Computed values

Crystal  System  Method  Remark  Mean bond length from Ru to the ligand's carboxyl O [Å]  Mean bond length from Ru to the ligand's amine N [Å]  Mean bond length from Ru to water [Å]  Number of hydrogen bonds donated to the outer waters  Number of hydrogen bonds accepted from the outer waters
Ru(C$_{10}$H$_{12}$N$_{2}$O$_{8}$)(H$_{2}$O)⁻ (aq)  octahedral, doublet, ligand bound by 2 amine N and 3 carboxyl O; ligand, in any protonation state: ethylenediaminetetraacetate  B3LYP-D4/C-PCM with 12 explicit outer waters  a structure keeps a stray imaginary mode  2.024  2.112  2.117  1  8
aqueous [Ru(C4H5NO4)(H2O)3]⁺  octahedral, doublet, ligand bound by 1 amine N and 2 carboxyl O; ligand, in any protonation state: iminodiacetate  B3LYP-D4/C-PCM with 12 explicit outer waters  -  1.998  2.085  2.088  7  4